Computed values

surface-fluorinated (-111)-oriented monoclinic HfO₂ (fluorine areal density 18.3 nm⁻²), C atom (bonded to H and 2 C; one of 3 alike) of intact adsorbed MgCp2, coverage 0.76 per nm² | HSE06 ΔSCF on r²SCAN+rVV10 geometries (remark: not checked against measurements; the surface is metastable, as it has a lower form; partly dissociated, with a bond stretched by over 18%; a bond of the surface opens; less sure, as electrons probably drifted into a level that the hole pulls down) | shift in carbon 1s binding energy from that of carbon bonded to H, 2 C and Mg in gaseous bis(cyclopentadienyl)magnesium 1.18 eV
α-cristobalite SiO₂ (101) with silanol number αOH = 4.9 nm⁻² (single silanols), C atom (in C4H13N2OSi; bonded to 3 H and N; one of 4 alike) of the adsorbed product of the step O-SiH(NMe2)2* + H2O2 → O-Si(NMe2)2(OH)* + H2O (earlier: SiH(NMe2)3 binds at O-H and loses NMe2 as HNMe2), coverage 0.61 per nm² | PBEsol ΔSCF on r²SCAN+rVV10 geometries (remark: not checked against measurements; the product may have lower forms) | shift in carbon 1s binding energy from that of carbon bonded to 3 H and N in tris(dimethylamino)silane vapour 0.19 eV